[HSE] Pt4Ag intermetallic, (101) film, approx. thickness: 10 Å, orientation: {531} (parent cubic basis), substitution: Rh for outermost Pt: calculated bandgap = 0.00 eV
[HSE] PtAu5Cu6 intermetallic in Immm, (001) slab, 5.9 Å thick: electronic density of states near the Fermi level (within about 0.2 eV) = 0.217 states/eV per atom
[GGA-PBEsol] Cu3Au-type Ni3Sn, Cr_Sn center, 1/8 substitution: electronic density of states near the Fermi level (within about 0.4 eV) = 0.828 states/eV per atom, highest spin magnetic moment among all atomic sites = 1.254 Bohr magnetons
[GGA-PBEsol] Al5P4Sb in I-4: volume per atom = 21.9 Å3/atom
[r²SCAN] Cu3AsS4 in P-43m, Ag substituting for As, 1 in 4: substitution energy E_sub = 0.56 eV
[r²SCAN] TaNi3 intermetallic in R-3m, (0001) slab, 12.8 Å thick: surface energy per unit area = 2.38 J/m2
[vdW-DF-cx] ScNiPt4 in Cmmm: electronic density of states near the Fermi level (within about 0.4 eV) = 0.832 states/eV per atom
[r2SCAN+rVV10] Si in C2/m, (100) surface, 12.0 Å film, hydrogen-capped: surface energy γ relative to the bulk crystal and gas-phase H2 = 0.155 J/m2
[HSE] Y2SbTe (110) surface in P4/mmm, 12.2 Å thick (remark: doubtful: it includes the strain energy of another functional's geometry): surface energy per unit area = 0.46 J/m2
[PET-OMat-S (machine-learned potential)] Cu3Ru3NbIr intermetallic in P3m1: bulk modulus K = 204 GPa
[HSE] platinum bismuth telluride (Pt3Bi4Te2) in P31m, Br_Te center, 1/6 substitution: electronic density of states near the Fermi level (within about 0.4 eV) = 0.357 states/eV per atom
[r²SCAN] Sc4PdNi2Zn intermetallic in R-3m, (10-10) slab, 3.9 Å thick: surface energy per unit area = 1.47 J/m2
[vdW-DF3-opt2] B2 VRu in Pm-3m, La_V center, 1/16 substitution: electronic density of states near the Fermi level (within about 0.4 eV) = 1.422 states/eV per atom
[PBEsol+DMFT] calcium manganese iridium germanide (CaMnIrGe2) in I-4m2, (100) slab, 4.0 Å thick: largest local d moment surviving at long times in the paramagnet = 3.727 Bohr magnetons, largest equal-time local magnetic moment of any d shell = 3.830 Bohr magnetons
[MVS] Mg2Ga2S2Se3, Cl_S center in a sheet, Cl doping level: 25% (remark: doubtful: the k-mesh, or the interpolation on it, may be too coarse): workfunction = 4.00 eV
[r²SCAN] InSbTe2 in P4/mmm, Si_Sb center, 1/8 substitution: cell parameter a = 4.433 Å, c-axis lattice parameter = 6.189 Å, average distance from the dopant site to its 6 nearest neighbors = 2.997 Å, relative change in volume per atom = -1.672 %
[GGA-PBEsol] Y2VAsO8 in I-4m2: total (electronic + ionic) dielectric constant = 10.6
[r2SCAN+D3(BJ)-ATM] SrPtCuZn intermetallic in R3m, Hg_Zn center, 1/8 substitution (remark: doubtful): electronic density of states near the Fermi level (within about 0.4 eV) = 0.344 states/eV per atom
[r²SCAN] FrRb2Au3Bi2 in R-3m: calculated max. energy gap near EF = 1.222 eV, calculated HOMO-LUMO gap = 1.222 eV
[r²SCAN] Pd3Te2 in R32: E_form = -0.41 eV per atom
[OFR2] ScNi4Ga intermetallic in F-43m: electronic density of states near the Fermi level (within about 0.4 eV) = 0.765 states/eV per atom
[DFT-LDA] Zr8C2SO in C2/m (remark: doubtful: it includes the strain energy of another functional's geometry): E_form = -1.10 eV per atom
[r²SCAN] Pd2Au3Sn2 intermetallic in C2/m: separation of the closest pair of atoms = 2.696 Å
[SOGGA] Sc3CAs (100) surface in Cmcm, 7.1 Å thick: electronic density of states near the Fermi level (within about 0.2 eV) = 0.905 states/eV per atom
[B3PW91] ordered Si0.5Ge0.5 in P-6m2: calculated max. energy gap near EF = 1.336 eV, calculated HOMO-LUMO gap = 1.336 eV; vs lab value: Si0.5Ge0.5 (alloy, amorphous): optical gap 1.45 eV (film, hydrogenated a-Si,Ge:H, about 50 at.% Ge, glow discharge, Tauc plot)
[PBEsol+DMFT] MnGa2S2Se2 in C2: largest local d moment surviving at long times in the paramagnet = 4.781 Bohr magnetons, largest equal-time local magnetic moment of any d shell = 4.805 Bohr magnetons
[HSE] K2PtAs2 in Cmcm, (100) surface, 6.3 Å film: ionisation energy = 1.93 eV
[r²SCAN] Sc3Cu2Zn intermetallic in P-3m1, Zn_Cu (q = 0) center (site 1 of 3), 36-atom cell, μi = μi(pure element): formation enthalpy = -0.20 eV
[DFT-LDA] ordered CuInS1.5Te0.5 in C2 (remark: doubtful: it includes the strain energy of another functional's geometry): E_form = -0.47 eV per atom
[r²SCAN] bismuth indium manganese oxide (BiInMn2O6) in R3, Mg_Mn center (site 1 of 2), 1/8 substitution: cell parameter a = 5.402 Å, c-axis lattice parameter = 13.82 Å, average distance from the dopant site to its 6 nearest neighbors = 2.096 Å, relative change in volume per atom = -0.886 %
[HSE] O3-NaTiS2 in R-3m, (11-20) surface, 13.9 Å film: electronic density of states near the Fermi level (within about 0.2 eV) = 0.251 states/eV per atom
[rev-vdW-DF2] strontium ruthenium cobalt arsenide (SrRuCoAs2) in I-4m2, V_Sr (q = 0) center, supercell size: 25 atoms: electronic density of states near the Fermi level (within about 0.4 eV) = 0.416 states/eV per atom